Simulation summary

TiSi3C4 (Amm2), neutral Si vacancy (site 1 of 2), 64-atom cell, from the pure elements | PET-OMat-S (machine-learned potential) | E_form: 2.90 eV
ordered Cd0.25Hg0.25Zn0.5Se (P-42m), point defect V_Se (q = 0), supercell size: 32 atoms, reference: pure elements | PBEsol | E_form: 1.98 eV
MoRuRhCo (Pm), point defect V_Ru (q = 0) (next to 2 Co, 4 Mo, 4 Rh and 2 Ru), supercell size: 32 atoms, reference: pure elements | HSE06 (remark: doubtful: it includes the strain energy of another functional's geometry) | E_form: 2.79 eV
Cd6S5Se (P2/m), point defect H_i (q = 0), supercell size: 48 atoms, reference: pure elements | HSE06 (remark: doubtful: it includes the strain energy of another functional's geometry) | E_form: 0.88 eV
Ge5Si (R32), point defect Li_i (q = 0), germanium-rich, 48 atoms/cell | PET-MAD-S 1.6 (machine-learned potential) | E_form: -0.28 eV
La2Pd4GaAs3 (P-4m2), point defect Ga_La (q = 0), supercell size: 30 atoms, reference: pure elements | HSE06 (remark: doubtful: it includes the strain energy of another functional's geometry) | E_form: 4.60 eV
TiAl7 (P2/m), point defect N_i (q = 0), titanium-rich, 32 atoms/cell | PBEsol | E_form: -0.98 eV
HfWTi2O8 (Cmmm), point defect V_O (q = 0) (next to 2 Ti and 1 W), supercell size: 24 atoms, reference: pure elements | HSE06 (remark: doubtful: it includes the strain energy of another functional's geometry) | E_form: 5.11 eV